Computed values

compound	symmetry	system	theory	remark	result
a-Al$_{2}$O$_{3}$ (7.2 OH/nm²)	-	band of the bend of OH bonded to three Al (the lower in wavenumber of 2 such; one mode per cell) at the reacting site before the step O-H* + HfCl4 → O-HfCl3* + HCl, lateral cell size 1.1 nm²	rev-vdW-DF2	such values missed their lab check in r2SCAN+rVV10; one small patch, and a learned potential made the glass; other bonds also changed, which the equation doesn't show	vibrational frequency in the harmonic approximation 1119 cm^-1
second transition state of F⁻ attack on the AlN model cluster Al(OH)F(H$_{2}$O)-NHAl(OH)$_{2}$(H$_{2}$O) in aqueous solution (Al–N cleavage pathway)	-	3 further explicit waters, etchant at 1 mol/L, a path on which the metal first binds the new group; at this point: Al-N breaks	B3LYP-D4/C-PCM	-	d(Al–N) for the bond to the leaving group 2.919 Å; absolute value of the imaginary frequency 124 cm^-1
InAl$_{3}$As$_{4}$	P-43m	Si in an interstitial position, chemically ordered alloy	hybrid DFT (HSE06)	a charge may not be stable; a lower state may be missing; a further charge may be stable; this method missed its lab check	minimum stable charge q$_{min}$ -2 e
titanium silicon carbide	P6$_{3}$/mmc	Ti-site Be, lowest-energy inequivalent site	PBEsol on r2SCAN geometries	not checked against measurements	Be impurity formation energy, referenced to bulk Be and bulk Ti 3.04 eV
IGZO	P2/m	complex formed by Zn-site Al and an In vacancy, cation-ordered structure, In site coordinated by 6 O, average distance 2.19 Å, total magnetic moment 2 μB for q = 0 and 1 μB for q = -1	DD-r2SCAN	one charge is never the lowest (negative U); the same atoms are lower as another defect; the spin is unsure	offset ΔQ of the potential energy curve minima for charge states 0 and -1 3.57 amu^½ Å; max. atomic displacement, 0/-1 0.21 Å
a single Rh adatom on monolayer MoSe2	-	-	HSE06+D3(BJ)//r2SCAN+rVV10	the same calculation in r2SCAN+rVV10 missed its lab check on metal adatoms	adatom adsorption energy, E$_{ads}$ = E(slab+atom) − E(slab) − E(atom) -2.501 eV
nickel monoaluminide	Pm-3m	under (001)[100] shear, all other stress components relaxed	RPBE	past the first instability in r2SCAN	shear stress (true) at 19.2% applied shear strain 16.9 GPa; shear stress (true) at 21% applied shear strain 17.2 GPa; shear stress (true) at 22.3% applied shear strain 17.2 GPa; shear stress (true) at 24.5% applied shear strain 17.0 GPa; shear stress (true) at 28% applied shear strain 16.6 GPa
Al on Si's site near the interface of SiO2 on the polar faces of 4H-SiC	-	3.2 Å into the 4H-SiC from interface 1, the Si face, (0001), of 4H-SiC against SiO2, at a site bonded to 4 C, Fermi level at the VBM of 4H-SiC, against fcc Al and Si	hybrid DFT (HSE06)	one site in one model; a charge may be bound only by the small cell; a hybrid's energy for a metal is a doubtful reference; not checked against measurements	formation energy for a defect charge of 0 1.98 eV
clean hexagonal La$_{2}$O$_{3}$(0001)	-	C atom (bonded to O and 2 C, and to O of the surface) of intact adsorbed acetylacetone (enol), θ = 0.83 nm⁻²	PBEsol ΔSCF on r2SCAN+rVV10 geometries	not checked against measurements; at best metastable, as a reacted form is lower; a little less sure, as it converged slowly	C 1s XPS chemical shift with respect to the C atom of gaseous acetylacetone that is bonded to O and 2 C and lies 1.31, 1.38 and 1.49 Å from its non-hydrogen neighbours -0.57 eV
amorphous In-Ga oxide (In:Ga = 2:1)	-	O atom (bonded to 2 In and 1 Ga; 3.10 Å from the defect) at an O vacancy (charge 0; the missing O was bonded to 1 In and 2 Ga; nearest metals In at 1.5 Å, Ga at 1.9 Å, In at 3.2 Å, Ga at 3.2 Å and Ga at 3.4 Å)	LAK on r2SCAN geometries	such values missed their lab check; a learned potential made the glass; includes a lasting rearrangement of the glass	¹⁷O quadrupolar coupling constant C_Q 3.89 MHz
reactant complex of the gas-phase reaction MoH2Cp2 + SiF(OSiH3)3 → MoH2CpF + Si(OSiH3)3(cyclo[CHCHCHCHCH])	-	singlet; second reactant: a molecular model of a fluoride; surface modeled: silica	PW6B95-D3(BJ)//ωB97X-D3(BJ)	not checked against measurements	enthalpy relative to the separated reactants at 298 K -39.4 kJ/mol
α-cristobalite SiO2(101) with 4.9 single silanols per nm²	-	band of the Si-O stretch of OH bonded to Si (one mode per cell) at the reacting site after the step O-H* + Hf(NEt2)4 → O-Hf(NEt2)3* + HNEt2, 1.6 nm² cell	DFT-PBEsol	not checked against measurements; the product may have lower forms; rough, from few k-points	total in-plane IR intensity per cell (both components added) 140 km/mol
single Re adatom on Cl-terminated Si(111) (one Cl per surface Si atom)	-	-	r2SCAN+rVV10	this method missed its lab check on barriers; it has partly or wholly broken a bond of the surface; assumes that the spin changes freely along the path	activation energy for adatom hopping along the easiest direction 0.857 eV
amorphous indium gallium oxide with an atomic In:Ga ratio of 1:5	-	O atom (bonded to 3 Ga; 2.46 Å from the defect) at interstitial H (charge -1; as a hydroxyl; nearest metals Ga at 2.4 Å, Ga at 2.5 Å, Ga at 2.5 Å, Ga at 2.7 Å and Ga at 2.8 Å)	DFT (r2SCAN)	not checked against measurements; a learned potential made the glass; metals trap two of the electrons, and in HSE06 such forms are almost never as stable as charge +1; without the cell's charged background, about 0.2 eV higher per unit of positive charge; with the core hole its sign may differ	initial-state contribution to the O 1s binding energy shift from the average over O atoms in the defect-free film 0.18 eV; defect-induced initial-state shift in the O 1s binding energy of the same atom 0.10 eV
a 2-atom Pd cluster on bare InP(110)	-	lowest form found, including any reaction with the surface	r2SCAN+rVV10	this method missed its lab check; an atom lies within the surface; it reacts with the surface, and a lower structure may well be missing	cohesive energy per atom of the adsorbed cluster, including its bonding to the surface, vs. free atoms (positive = bound) 4.01 eV
O vacancy with added H near the HfO$_{2}$/Si(001) interface	-	a-HfO$_{2}$ region, 6.5 Å from interface 1 (top face of Si(001) facing HfO$_{2}$)	hybrid DFT (HSE06)	one site in one model; the passivant doesn't stay bonded at the defect; its depth differs with its charge	total spin magnetisation in charge state +2 1 μB; d(H–O), shortest bond of the H atom, q = +2 0.979 Å; IAO-based partial atomic charge on H at total charge +2 0.37 e; largest atomic Hirshfeld spin population, on Hf, charge state +2 0.27 μB
gaseous GaHCl2	-	name: dichlorohydridogallium	G0W0@ωB97X-D3(BJ)//ωB97X-D3(BJ)	-	binding energy of the occupied level numbered 1 from the HOMO, degenerate sets counted once 11.9 eV
unsupported (-111) nanosheet comprising 6 cationic layers of m-Hf$_{0.5}$Zr$_{0.5}$O$_{2}$ (P21/c)	-	Hf and Zr in alternate planes, with 2 H2O taken up on each face, doped with 2 La for Hf and 1 O vacancy per 44 Å² cell, dopants in the outermost cation layer at the face with the higher vacuum level before doping	PBEsol on r2SCAN+rVV10 geometries	the same calculation in r2SCAN+rVV10 missed its lab check; includes a lasting rearrangement of the host	ΔE$_{seg}$ referenced to the film's central layers (negative if exothermic) -1.070 eV per La
β-Si3N4	P63/m	C on Si's site next to Hf on Si's site, charge +1, spin 1/2, about C1 symmetry, nucleus: Si with 4 N at 1.73 Å, 1.73 Å from the atom with the most spin	DD-PBE0 on HSE06 geometries	the isotropic part lacks core polarization	²⁹Si a$_{iso}$ 30.9 MHz; axial component b of the ²⁹Si hyperfine tensor (A∥ = a + 2b) 0.57 MHz
bare β-Ga$_{2}$O$_{3}$ (010) surface	-	surface O atom (bonded to 2 Ga, and to Si of the adsorbate; 0.2 Å above the adsorbate-free surface's top heavy atom) beside reacted SiMe3Cl (split into C3H9Si (on O) and Cl (on Ga)), θ = 0.73 nm⁻²	HSE06 ΔSCF on r2SCAN+rVV10 geometries	its lab check passed, but had no case like this; the surface is metastable, as it has a lower form; other products may be lower	binding energy E$_{b}$ of the oxygen 1s level with respect to the vacuum level of the surface without adsorbates (calibrated to one measured line) 537.45 eV; oxygen 1s core-electron binding energy shift (ΔCEBE) from the same level in the substrate 1.15 eV
non-polar orthorhombic (Pbcn) HfO2 with Sc on 6.25% of the cation sites and W on 3.12% of the cation sites	-	stress-free, one quasi-random Hf29Sc2WO64 cell	HSE06 on r2SCAN+rVV10 geometries	not checked against measurements	energy relative to the polar orthorhombic Pca2_1 phase -16.7 meV per formula unit
reaction Al(hfac)* → Al* + hfac* on Al/Cu-terminated θ-CuAl2(101)	-	hfac: hexafluoroacetylacetonate	rev-vdW-DF2	this method puts whole depositions too far uphill; the surface itself rearranges	Δ$_{r}$E for separately adsorbed species 0.46 eV
tantalum nitride	P-62m	N-site Fe	optB86b-vdW on r2SCAN geometries	not checked against measurements; may not be converged with the cell's size	defect formation energy of dissolved Fe, chemical potentials set by bulk Fe and N$_{2}$ 6.31 eV
amorphous indium zinc oxide with an atomic In:Zn ratio of 1:5	-	O atom (bonded to 4 Zn; 3.77 Å from the defect) at interstitial H (charge -1; as a hydroxyl; nearest metals Zn at 2.4 Å, Zn at 2.4 Å, In at 2.6 Å, Zn at 2.7 Å and In at 2.9 Å)	DFT (r2SCAN)	such values missed their lab check; a learned potential made the glass; it may ionize in a larger cell; metals trap two of the electrons, and in HSE06 such forms are almost never as stable as charge +1	¹⁷O quadrupolar coupling constant C_Q 1.24 MHz; EFG asymmetry parameter η 0.63
Al_ad on free-standing puckered single-layer SnS	-	-	hybrid DFT (HSE06)	such sites, shapes and spins missed their lab check	z(Al) − z(outer atomic plane), charge state q = -2 1.18 Å; net atomic charge of Al from Bader analysis, charge state -2 0.70 e
wurtzite Zn$_{0.67}$Mg$_{0.33}$O:Na (8.33% of cation sites) with compensating O vacancies (4.17% of O sites)	-	fully relaxed, one Zn$_{28}$Mg$_{16}$Na$_{4}$O$_{46}$ SQS, uniform switching through the layered hexagonal (P6_3/mmc) structure	DFT (r2SCAN)	not checked against measurements	transition-state energy for polarization switching, relative to the initial polar state 53.5 meV per formula unit; energy of the switched state relative to the initial state, with the dopant sites unchanged 12.0 meV per formula unit; P$_{s}$ along c (ΔP/2) 72.7 μC cm⁻²
outward N diffusion at the (111) facet of ferromagnetic Ni	-	2.1 N atoms/nm², from the lowest-energy site at a depth of 2.15–4.3 Å to the lowest-energy site within 2.15 Å below the surface	rev-vdW-DF2 + harmonic transition-state theory	this method missed its lab check	lg(k/s⁻¹) at 200 °C -4.5; lg(k/s⁻¹) at 300 °C -1.5; lg(k/s⁻¹) at 400 °C 0.7
reaction SiCl4* → SiCl3* + Cl* on Si-terminated IrSi(011) (axes b < a < c) precovered with 7.6 Cl per nm²	-	simulation cell of 1.57 nm² in the surface plane	harmonic transition-state theory on r2SCAN+rVV10//rev-vdW-DF2	the same calculation in rev-vdW-DF2 missed its lab check on clean surfaces' barriers; the barrier may be too high, as the path starts above the reactants' lowest state; the layer rearranges into a higher form than its reference, and a lower one may exist; may be too fast, as any rise to the separated fragments isn't counted	log10 of the forward rate constant in s⁻¹ at 200 °C -18.8; log10 of the forward rate constant in s⁻¹ at 300 °C -13.4; log10 of the forward rate constant in s⁻¹ at 400 °C -9.7; log10(s$_{r}$) at 300 °C, with s$_{r}$ the reactive sticking coefficient without blocking by the layer -26.4
hydroxylated monoclinic HfO2(-111), with 2.3 terminal OH and 2.3 bridging OH per nm²	-	band of the antisymmetric Hf-O stretch of O bonded to three Hf and Ru (one mode per cell) at the reacting site after the step O-H* + Ru(EtCp)(dmpd) → O-Ru(EtCp)* + Hdmpd (dmpd = 2,4-dimethylpentadienyl), 1.3 nm² cell	DFT-PBEsol	not checked against measurements; the product may have lower forms; less sure, as it couples to atoms that were held	infrared band strength per cell for out-of-plane polarisation 1.0 km/mol
amorphous In-Ga-Zn oxide (In:Ga:Zn = 3:1:1)	-	In atom (bonded to 5 O; to 6 O without the defect; 2.84 Å from the defect) at an O vacancy holding one H (charge -1; as H on metal; the missing O was bonded to 2 In and 2 Zn; nearest metals Zn at 1.7 Å, Zn at 1.9 Å, In at 2.4 Å, Zn at 2.5 Å and Ga at 3.2 Å)	LAK on r2SCAN geometries	such values missed their lab check, which had only other elements; a learned potential made the glass; it may ionize in a larger cell; metals trap two of the electrons, and in HSE06 such forms are almost never as stable as charge +1; includes a lasting rearrangement of the glass	¹¹⁵In NMR quadrupolar coupling parameter C_Q -96 MHz
diplatinum silicide	I4/mmm	under (011)[11-1] shear, all other stress components relaxed	DFT (r2SCAN)	-	shear modulus G at small strain 67 GPa
amorphous gallium zinc oxide with an atomic Ga:Zn ratio of 5:1	-	Ga atom (bonded to 5 O at 1.79 to 2.08 Å), quenched, defect-free, sample ID 4	r2SCAN with semicore states	such values missed their lab check; a learned potential made the glass	gallium-71 quadrupolar coupling C_Q -13.5 MHz